{"compound": "Be(0001) on B-ended VB2(0001) (aluminium diboride structure)", "method": "r2SCAN+rVV10", "work of separation W_sep [J/m^2]": 3.06, "adhesion work (no more than twice the surface energy of the metal) [J/m^2]": 3.06, "contact angle θ [degrees]": 58, "metal–substrate distance [angstrom]": 1.54}